Calculated properties

Crystal & Case & Functional & Remark & Mean ICOHP of the intact Al–Al back bonds before modification, for surface Al bonded to 1 Cl of the added atoms [eV] & Back-bond strength as mean ICOHP after modification, intact Al–Al bonds of surface Al bonded to 1 added Cl [eV] \\
\hline
Cl-adsorbed Al(110) (θ = 4.4 Cl/nm², initially adsorbate-free surface) & 0.90 nm² cell & r2SCAN+rVV10 & from a provisional projection & -2.21 & -2.01 \\